Rb2TeSeS4 in P1, -2.4% uniaxial strain along [001] | r2SCAN | strain-induced change in total energy 0.881 meV atom⁻¹ | uniaxial stress σ (positive in tension) -0.381 GPa
Sr2CoZnO2Te2 in P3m1 | PBEsol | average DOS within approximately ±0.2 eV of the Fermi level 0.303 states/eV per atom | spin polarisation in the vicinity of the Fermi level -61.66 % | largest on-site spin moment 1.943 μB